Calculated properties

- monoclinic CoInTe₂ in C2, #5: r2SCAN+rVV10 maximum magnetic moment on an individual atom 1.82 μB, magnetization 0.00 T, energy by which FM order is favored over the best competing order -12 meV per magnetic atom
- GaC2H6TeBr in P1: DFT-HSE06 calculated direct band gap 2.89 eV